Crystal  Space group  System  Method  Result
zirconium niobium nitride (ZrNb4N6)  No. 182  NM calculation  r2SCAN  bulk modulus K 276 GPa
lanthanum palladium iridium oxide (La2PdIrO6)  No. 14  -  r2SCAN  formation energy -2.21 eV atom⁻¹